Q: What does PET-MAD-S 1.6 (machine-learned potential) give for Li2CdSb (Fm-3m)?
A: The wavenumber of the lowest-lying optical phonon at the Brillouin zone centre (negative if imaginary) is 63.33 1/cm.